Computed values

| Formula | Symmetry | Case | Theory | Remark | Result |
|---|---|---|---|---|---|
| Ga3AlSe2S2 | No. 156 | neutral Ga_Se center (site 1 of 2), 32-atom cell | LDA | doubtful: the moment doesn't fit the electron count, so bands are partly filled on this k-mesh | net magnetic moment of the simulation cell (spin only) 0.553 μ_B; max. atomic spin moment ms 0.179 μ_B |
| BaAu3Ge | P4/nmm | - | SevenNet-0 (machine-learned potential) | doubtful: it relaxed to a cell whose proportions differ from the given one's by over 8% | elastic constant C44 15.97 GPa; ν_VRH 0.395 |
| PtPd2Al (101) surface | No. 140 | 4.4 Å film | LDA | doubtful: it includes the strain energy of another functional's geometry | surface energy σ 2.09 J m-2 |
| Ti2TaW2N5 | No. 156 | neutral V_W center (site 2 of 2), 40-atom cell, from the pure elements | GGA-PBEsol | - | defect formation energy 0.41 eV |